DFT results

aqueous-phase Si–N bond breaking by HF in silicon nitride modeled by the Si(NHSiH3)F2-NHSiH3 cluster, plus 3 explicit H2O, etchant conc. 1 M, proceeding associatively by ωB97M-V/C-PCM//B3LYP-D4 (remark: this method missed its lab check) => Gibbs energy of the third activated complex (Si-O bond forming) minus the summed Gibbs energies of the individual reactants at 25 °C 11.1 kJ mol⁻¹, Gibbs free energy change for forming the third intermediate (adduct) from the isolated reactants at 25 °C -0.8 kJ mol⁻¹
Si-N bond breaking in silicon nitride (modeled by the cluster Si(NH2)3-N(SiH3)2) by an aqueous etchant of HF plus H3PO4, 3 extra explicit H2O, [preassociated etchant] = 1 M, associative mechanism by ωB97M-V/SMD//B3LYP-D4 (remark: this method missed its lab check) => third transition-state free energy at 25 °C for silicon–oxygen bond formation with hydrogen transfer, referenced to infinitely separated reactants -55.8 kJ mol⁻¹, Gibbs free energy change for forming the third intermediate (adduct) from the isolated reactants at 25 °C -155.3 kJ mol⁻¹
HF/H3PO4-induced Si–N scission in Si(CH3)2(NH2)-NHSiH3 (a cluster mimicking SiCN) in aqueous medium, 3 extra explicit H2O, [preassociated etchant] = 1 M, associative mechanism by r2SCAN-D4/SMD//B3LYP-D4 (remark: this method missed its lab check; the vibrations don't confirm a saddle) => TS3 free energy vs. free reactants (Si-N bond rupture, 25 °C) -28.2 kJ mol⁻¹
W–O bond cleavage in WO2(OH)-OWO2OH (a cluster model of WO3) by HF2⁻ in aqueous solution, plus 2 explicit H2O, etchant conc. 1 M, route beginning with attachment of the incoming group to the metal by ωB97M-V/SMD//B3LYP-D4 (remark: this method missed its lab check; no saddle was found, so a constrained structure stands in for it; includes the metal's uptake of water; the metal may hold too few waters; forms with a further bridge, which can be much lower, were left out) => TS3 free energy vs. free reactants (W-O bond rupture, 25 °C) -59.5 kJ mol⁻¹